Calculations on randomly placed In atoms on Al sites in Al (Fm-3m) (5.8 per 100 lattice sites) with GGA-PBEsol yield a typical nearest-neighbor distance d(In–In) of 3.63 Å, a typical nearest-neighbor distance from In to Al of 2.90 Å and a typical nearest-neighbor distance d(Al–Al) of 2.80 Å.